Ga2BP3 (I-4m2) by AM05 → harmonic average of the effective mass of holes over crystal directions 0.243 m_e
CaAg2SiS4 (I222) by GGA-PBEsol → harmonic average of the effective mass of holes over crystal directions 0.349 m_e, shear modulus (VRH average) 14.21 GPa, isotropic Young's modulus in the Voigt–Reuss–Hill (VRH) scheme 39.18 GPa, Poisson's ratio ν_H in the Hill approximation 0.378, speed of sound (longitudinal, polycrystalline) 4.160 km/s
KAg3HfSe4 (P-43m) by r2SCAN+D3(BJ)-ATM → harmonic average of the effective mass of holes over crystal directions 0.696 m_e
NaLi2Nb3O6 (Cm) by GGA-PBEsol → harmonic average of the effective mass of holes over crystal directions 0.686 m_e, shear modulus (VRH average) 85.76 GPa, isotropic Young's modulus in the Voigt–Reuss–Hill (VRH) scheme 217.5 GPa, maximum zone-centre vibrational frequency of the computational cell 635.8 cm⁻¹, ΔH_mix relative to LiNbO2 (R3m) and NaNbO2 (R3m) 21.93 meV per atom, Poisson's ratio ν_H in the Hill approximation 0.268
Au3NbS3Te (R3m) by DFT-LDA → harmonic average of the effective mass of holes over crystal directions 0.467 m_e
MgAg2TiS4 (I-4) by GGA-PBEsol → harmonic average of the effective mass of holes over crystal directions 1.012 m_e, shear modulus (VRH average) 11.99 GPa, isotropic Young's modulus in the Voigt–Reuss–Hill (VRH) scheme 33.89 GPa, elastic constant C11 77.83 GPa, elastic constant C12 58.95 GPa
Bi4Se4IBr2Cl (Cm) by r2SCAN+D3(BJ) → harmonic average of the effective mass of holes over crystal directions 2.585 m_e, maximum zone-centre vibrational frequency of the computational cell 183.7 cm⁻¹, ΔH_mix relative to Bi2Se2IBr (Pm) and Bi2Se2BrCl (Pm) 3.068 meV per atom
Pd2Sn2Se5S (Cm) by rVV10 → harmonic average of the effective mass of holes over crystal directions 1.917 m_e, shear modulus (VRH average) 12.06 GPa, isotropic Young's modulus in the Voigt–Reuss–Hill (VRH) scheme 31.94 GPa, maximum zone-centre vibrational frequency of the computational cell 315.1 cm⁻¹, ΔH_mix relative to PdSnSe3 (C2/m) and PdSnS3 (C2/m) -3.273 meV per atom, Poisson's ratio ν_H in the Hill approximation 0.325
Cd3Zn3S2Se4 (P3m1) by v2-sregTM → harmonic average of the effective mass of holes over crystal directions 0.349 m_e
BiGaSeO6 (P312) by HLE17 → harmonic average of the effective mass of holes over crystal directions 0.672 m_e
CsNO3 (R32) by DFT-LDA → harmonic average of the effective mass of holes over crystal directions 3.311 m_e, elastic constant C11 30.33 GPa, elastic constant C12 18.83 GPa, elastic constant C13 17.97 GPa, elastic constant C33 17.21 GPa
K2CdSiS3Te (Cm) by GGA-PBEsol (remark: doubtful) → harmonic average of the effective mass of holes over crystal directions 1.003 m_e
Bi4P2Se3 (P-3m1) by TASK → harmonic average of the effective mass of holes over crystal directions 0.285 m_e
Fr2K3Cl5 (C2/m) by GGA-PBEsol (remark: doubtful) → harmonic average of the effective mass of holes over crystal directions 1.840 m_e
RbKMg2Sb2 (P4mm) by GGA-PBEsol (remark: doubtful) → harmonic average of the effective mass of holes over crystal directions 0.492 m_e
AgTlTe (Cmcm) by r²SCAN → harmonic average of the effective mass of holes over crystal directions 0.396 m_e, total energy with respect to the Pnma structure 12.57 meV per atom
Ag2CdZrTe4 (I-42m) by revTPSS → harmonic average of the effective mass of holes over crystal directions 0.783 m_e
Zn6HfO8 (Fm-3m) by r2SCAN+D3(BJ) → harmonic average of the effective mass of holes over crystal directions 0.862 m_e
La4SeS3F4 (Fmm2) by vdW-DF2 → harmonic average of the effective mass of holes over crystal directions 0.716 m_e, ΔH_mix relative to LaSF (P-6m2) and LaSeF (P-6m2) 5.197 meV per atom
Ca2ScNbO6 (Fm-3m) by GGA-PBEsol (remark: doubtful) → harmonic average of the effective mass of holes over crystal directions 1.257 m_e
BeZnTeS (Cm) by r²SCAN (remark: doubtful) → harmonic average of the effective mass of holes over crystal directions 0.342 m_e
In2NbVO8 (P2) by WC (remark: doubtful) → harmonic average of the effective mass of holes over crystal directions 2.048 m_e
Li2CdSiTe4 (I-42m) by MS1 (remark: doubtful) → harmonic average of the effective mass of holes over crystal directions 0.445 m_e
Cd3Hg2SeTe4 (R3m) by r²SCAN (remark: doubtful: the gap is so narrow that the bands may be inverted) → harmonic average of the effective mass of holes over crystal directions 0.067 m_e
BeZnTe2 (I-42d) by r²SCAN → harmonic average of the effective mass of holes over crystal directions 0.275 m_e
LaHfSbO6 (P312) by GGA-PBEsol (remark: doubtful: two programs disagree under PBEsol) → harmonic average of the effective mass of holes over crystal directions 6.223 m_e
CsRb2KF4 (Imm2) by GGA-PBEsol (remark: doubtful) → harmonic average of the effective mass of holes over crystal directions 3.245 m_e
GaAl2As2P (Cm) by rev-vdW-DF2 → harmonic average of the effective mass of holes over crystal directions 0.242 m_e
CoIr3Sb4Se4 (R3) by r2SCAN+rVV10 → harmonic average of the effective mass of holes over crystal directions 0.393 m_e
Zr3PtS4Se4 (P3m1) by rVV10 → harmonic average of the effective mass of holes over crystal directions 0.529 m_e, maximum zone-centre vibrational frequency of the computational cell 301.0 cm⁻¹
Hg3SbI3 (Pm) by GGA-PBEsol (remark: doubtful: the gap is so narrow that the bands may be inverted) → harmonic average of the effective mass of holes over crystal directions 0.059 m_e
Cs3Au2Cl2Br3 (I4/mmm) by r²SCAN (remark: doubtful) → harmonic average of the effective mass of holes over crystal directions 2.246 m_e